Within r2SCAN meta-GGA, the (001) surface of MgCdSi2As4 (space group I-4) (ending in half a plane of As over MgSi, from the bulk band edges) is found to have an electron affinity χ of 3.96 eV. monoclinic LaTaO4(001) (outermost layer O, subsurface La) was studied in r2SCAN meta-GGA, where its mean tensile surface stress (τ_11 + τ_22)/2 equals 1.5 N/m. Cl on Se's site in Ga2TeSe4 (space group I4/m) was studied in DD-RSH-CAM, where its (+1/-1) level relative to the valence band maximum equals 1.52 eV and its (+1/-1) level's depth below the conduction band minimum equals 0.78 eV. V_Cd in ordered Mg0.25Cd0.75O (space group Pmmm, no. 47) (site 1c at 0 0 0.5) was studied in r2SCAN with HSE06 band edges (remark: further charges may be stable), where its (+2/-1) level relative to the valence band maximum equals 0.04 eV, its (+2/-1) level's depth below the conduction band minimum equals 1.25 eV, its (-1/-2) level relative to the valence band maximum equals 0.05 eV and its (-1/-2) level's depth below the conduction band minimum equals 1.24 eV.